First-principles data

Q: What does r²SCAN give for Ir4Mn3Al (Im-3m, no. 229)?
A: The density of states N(E) averaged over approximately EF ± 0.4 eV is 0.504 states/eV per atom, the spin polarisation near the Fermi level is 95.33 % and the maximum local spin moment is 3.581 μB.

Q: What does GGA-PBE give for HfWN2 (P-6, no. 174)?
A: The density of states N(E) averaged over approximately EF ± 0.4 eV is 0.162 states/eV per atom.

Q: What does GGA-PBEsol give for a Sn atom occupying a Sb lattice site (Sn_Sb) (7-fold site) in Ir3Ge7-type trimolybdenum heptaantimonide (3.57% Sn doping)?
A: The density of states N(E) averaged over approximately EF ± 0.4 eV is 0.859 states/eV per atom.

Q: What does SCAN give for Co substituting for Ru in RuB2 (Pmmn) (1 in 8)?
A: The density of states N(E) averaged over approximately EF ± 0.4 eV is 0.283 states/eV per atom.

Task: estimate the r²SCAN result for a Cd atom occupying an In lattice site (Cd_In) (6-fold site) in Ni3In2S2 (R-3m, no. 166) (substituted fraction x = 1/8).
Answer: density of states N(E) averaged over approximately EF ± 0.4 eV 0.414 states/eV per atom

Task: estimate the GGA-PBEsol result for a neutral Zr-on-Hf antisite defect (Zr_Hf) in Hf2ZrC3 (P-3m1, no. 164) (24-atom supercell).
Answer: density of states N(E) averaged over approximately EF ± 0.4 eV 0.148 states/eV per atom

Q: What does GGA-PBE give for FeNbO4 (Cmmm) (under +2% of biaxial strain in the (001) plane ({001} on the underlying tetragonal axes)) (remark: not the ground state; doubtful)?
A: The density of states N(E) averaged over approximately EF ± 0.4 eV is 0.300 states/eV per atom and the spin polarisation near the Fermi level is -19.09 %.

Q: What does r²SCAN give for Cu substituting for Co in fluorite-type CoSi2 (Fm-3m) (1 in 8)?
A: The density of states N(E) averaged over approximately EF ± 0.4 eV is 0.258 states/eV per atom.

Q: What does TPSS give for a neutral Al vacancy (V_Al) in Ga2AlPSb2 (P3m1, no. 156) (24-atom supercell)?
A: The density of states N(E) averaged over approximately EF ± 0.4 eV is 0.301 states/eV per atom.

Q: What does GGA-PBE give for Ru substituting for Fe in LaFe4P12 (Im-3) (25% Ru)?
A: The density of states N(E) averaged over approximately EF ± 0.4 eV is 0.252 states/eV per atom.

Q: What does GGA-PBE give for W substituting for Ti in Hf3TiAl2C2 (P3m1) (1 in 4)?
A: The density of states N(E) averaged over approximately EF ± 0.4 eV is 0.341 states/eV per atom.

Task: estimate the MS2 result for Sr2ZrRuO6 (I4/m, no. 87).
Answer: density of states N(E) averaged over approximately EF ± 0.4 eV 0.253 states/eV per atom, spin polarisation near the Fermi level -97.73 % and maximum local spin moment 1.419 μB